Calculated properties

When Mg$_8$Mn in I4/mmm is calculated with DFT (r2SCAN), the relative change in magnetic moment per unit volumetric strain, (dM/M)/(dV/V) is 0.28 and the bulk modulus −V(∂P/∂V) is 40.3 GPa.

We ran DFT (r2SCAN) on VNiZn in Pmmn and found that its relative change in magnetic moment per unit volumetric strain, (dM/M)/(dV/V) is 8.69 and its bulk modulus −V(∂P/∂V) is 157 GPa.

We ran DFT (r2SCAN) on ZrNi$_4$Ru in F-43m and found that its relative change in magnetic moment per unit volumetric strain, (dM/M)/(dV/V) is 2.36 and its bulk modulus −V(∂P/∂V) is 205 GPa.

We ran DFT (r2SCAN) on BaMg$_3$Pd in Pm-3m and found that its relative change in magnetic moment per unit volumetric strain, (dM/M)/(dV/V) is 0.26 and its bulk modulus −V(∂P/∂V) is 38.8 GPa.

We ran DFT (r2SCAN) on Fe$_4$NiIrSi$_2$ in P-4m2 and found that its relative change in magnetic moment per unit volumetric strain, (dM/M)/(dV/V) is 0.56 and its bulk modulus −V(∂P/∂V) is 225 GPa.

When YbCuGe in P63/mmc is calculated with DFT (r2SCAN), the relative change in magnetic moment per unit volumetric strain, (dM/M)/(dV/V) is -0.97 and the bulk modulus −V(∂P/∂V) is 60.0 GPa.

When La$_6$NiBi$_2$ in P-62m is calculated with r2SCAN+rVV10, the relative change in magnetic moment per unit volumetric strain, (dM/M)/(dV/V) is 2.57 and the bulk modulus −V(∂P/∂V) is 45.1 GPa.

When hexagonal TiCrIr6 in P-6m2 is calculated with DFT (r2SCAN), the relative change in magnetic moment per unit volumetric strain, (dM/M)/(dV/V) is 3.71 and the bulk modulus −V(∂P/∂V) is 306 GPa.

We ran DFT (r2SCAN) on Zr$_5$CuIn$_3$ in P-62m and found that its relative change in magnetic moment per unit volumetric strain, (dM/M)/(dV/V) is 3.13 and its bulk modulus −V(∂P/∂V) is 103 GPa.

When tetragonal CoSe in P4/nmm is calculated with r2SCAN+rVV10, the relative change in magnetic moment per unit volumetric strain, (dM/M)/(dV/V) is 1.01 and the bulk modulus −V(∂P/∂V) is 32.6 GPa.

We ran DFT (r2SCAN) on Ca$_3$La$_5$ in P4/mmm and found that its relative change in magnetic moment per unit volumetric strain, (dM/M)/(dV/V) is 2.06 and its bulk modulus −V(∂P/∂V) is 19.6 GPa.

When Sr$_3$FeRhO$_7$ in I4mm is calculated with r2SCAN+U, the relative change in magnetic moment per unit volumetric strain, (dM/M)/(dV/V) is 0.42 and the bulk modulus −V(∂P/∂V) is 141 GPa.